Simulation summary

NaLi5Se6 (R32) | DFT-LDA | density of states within about 0.4 eV of the Fermi energy 0.326 states/eV per atom
Ti3Co5 (Cmmm) | DFT (PBEsol) | a 6.413 Å | b 7.627 Å | c-axis length 3.861 Å | crystal density 7.708 g/cm³ | average nearest-neighbor distance 2.432 Å | smallest first-neighbour distance of cobalt 2.382 Å
TlInB2O6 (R-3), -3% biaxial strain in the (11-20) plane, other dimensions held | r2SCAN meta-GGA | hole effective mass mh* harmonically averaged over directions 1.305 m₀ | mean in-plane stress (negative in compression) -12.08 GPa
Bi3S3O2 (I4/mmm) | GW (G₀W₀@HSE06) | computed lowest direct band-gap energy E_dir 1.022 eV
CsNaOsO4 (I-4) | SOGGA11-X | computed band gap Eg 4.36 eV
C8H8N18O8 (P-1), (001) biaxial strain, ε = +2% | r2SCAN+D4 (remark: doubtful: the result may have an error that comes from the set-up or the analysis) | hole effective mass mh* harmonically averaged over directions 5.352 m₀
Ge3Sn3C4 (R3m) | DFT (PBEsol) | E_f 0.87 eV per atom
Ni7Zn3 (C2/m), magnetic ordering: ferromagnetic | DFT (PBEsol) | volume per atom 11.0 Å^3/atom
BiInO3 (Pcca) | HSE06 hybrid DFT | crystal density 7.790 g/cm³ | average nearest-neighbor distance 2.088 Å | a 5.545 Å | b 5.440 Å | c-axis length 10.51 Å | mean bond length between the In site and its 4 nearest neighbours 2.067 Å
In4Al3N7 (R3m) | PET-OMAD-S (machine-learned potential) (remark: without LO-TO splitting) | highest optical phonon frequency at Γ 647 cm⁻¹
NbNi2 (P63/mmc) | r2SCAN meta-GGA | volume per atom 12.7 Å^3/atom
RbRuO3 (R-3m) | r2SCAN meta-GGA | volume per atom 15.3 Å^3/atom
SrAg2SnS4 (I222) | r2SCAN meta-GGA | volume per atom 24.0 Å^3/atom
Ta4Nb3 (P6/mmm), on the lattice of Ta4V3 | r2SCAN meta-GGA | second-order elastic constant C33 504.1 GPa | second-order elastic constant C44 56.51 GPa | ν (Hill average) 0.373 | vL (polycrystal) 5.314 km/s | transverse acoustic velocity vT in polycrystalline form 2.389 km/s | Debye temperature derived from elastic moduli 317.2 K
BaCaCu8P4 (C2/m) | MACE-MPA-0 (machine-learned potential) | E_f -0.39 eV per atom
Pt7In3 (C2/m), under 5 GPa | r2SCAN meta-GGA | density of states within about 0.2 eV of the Fermi energy 0.509 states/eV per atom
WNi7 (P-6m2), -1.5% [1-100] uniaxial strain | r2SCAN meta-GGA | volume per atom 11.0 Å^3/atom
TiV2Mn (Fm-3m) | HISS | density of states within about 0.2 eV of the Fermi energy 1.180 states/eV per atom | avg. Fermi velocity vF 4.008 10⁵ m/s
AlRhH6 (R-3m) | DFT (PBEsol) | softest optical mode frequency at q = 0 (negative if unstable) -1044 cm⁻¹
TaReTe4 (Pmmn) | TM (remark: doubtful: it includes the strain energy of another functional's geometry) | E_f -0.27 eV per atom
BrI (Cmcm), initial space group Cmcm | DFT-LDA (remark: doubtful: it includes the strain energy of another functional's geometry) | E_f -0.48 eV per atom; vs experiment: BrI (Cmc21): formation enthalpy = -10.5 kJ/mol (298 K)
V3FeCo4 (I4/mmm), under 5 GPa | DFT (PBEsol) (remark: doubtful) | spin polarisation near the Fermi level -3.75 %
V7AlN2 (Fm-3m) | DFT (PBEsol) | vL (polycrystal) 7.795 km/s | transverse acoustic velocity vT in polycrystalline form 3.901 km/s | Debye temperature derived from elastic moduli 572.3 K
rutile SnO2 (P42/mnm) | B3LYP | computed lowest direct band-gap energy E_dir 2.851 eV; vs experiment: band gap = 3.6 eV (tetragonal)
Au6In2Sn (C2/m) | PET-MAD-S 1.6 (machine-learned potential) | volume per atom 20.2 Å^3/atom
Zr2TiS4Se2 (P3m1), +3% [11-20] uniaxial strain | DFT-LDA | computed band gap Eg 0.00 eV
HfIrAg (Cmcm), constrained to the HfIrCu lattice | SevenNet-0 (machine-learned potential) | B0 207 GPa
YMn3Ga9 (C2/m), -1.5% uniaxial strain along [001] | PBEsol+DMFT | long-time d-shell moment in the paramagnet (maximum over sites) 1.585 Bohr magnetons | maximum short-time (τ = 0) d-shell moment 2.438 Bohr magnetons | quasiparticle mass enhancement 2.732
Rb2CuCrCl6 (P-3m1), uud state | r2SCAN meta-GGA | magnetization M 0.10 μ_B/atom
ReTe2 (P-3m1) | DFT (PBEsol) | density of states within about 0.2 eV of the Fermi energy 0.652 states/eV per atom | avg. Fermi velocity vF 3.368 10⁵ m/s | spin polarisation near the Fermi level 69.96 % | highest spin magnetic moment among all atomic sites 1.112 Bohr magnetons
Y2WMoSi2C (Cm), -2% [001] uniaxial strain | r2SCAN meta-GGA | maximum first-shell bond length around carbon 2.012 Å | avg. transverse strain εT 0.590 %
VAu4 (C2/m), (001) biaxial strain, ε∥ = -2.4%, ε⊥ = 0 | DFT (PBEsol) | magnetization M 0.00 μ_B/atom; vs experiment: unstrained VAu4 (phase not stated): saturation moment per atom = 0.166 μB (4.2 K, at 44 kOe, ordered by annealing under compression)